DFT results

hexagonal AuCaAs [No. 186] by PBEsol => lowest optical phonon frequency at Γ (imaginary shown as negative) 52.46 1/cm